rhombohedral Pb4SnS2Se3(11-20) surface in R-3m, No. 166 (slab thickness = 4.3 Å) was studied in DFT-PBEsol (remark: doubtful: it includes the strain energy of another functional's geometry), where its surface energy equals 0.33 J/m2.
In experiments on SiO2 (quartz, P3121), the mean surface energy is 0.78 J/m² (powder). Within DFT (r2SCAN), the (0001) facet of quartz (silicon(IV) oxide) in P3_221, No. 154 (slab thickness = 7.3 Å) is found to have a surface energy of 2.59 J/m2.
Within PET-OMat-S (machine-learned potential), orthorhombic platinum monosilicide(001) surface in Pnma, No. 62 (slab thickness = 6.0 Å) is found to have a surface energy of 1.24 J/m2.
orthorhombic Al2Cu(001) surface in Immm, No. 71 (slab thickness = 4.1 Å) was studied in DFT-PBEsol, where its surface energy equals 1.20 J/m2.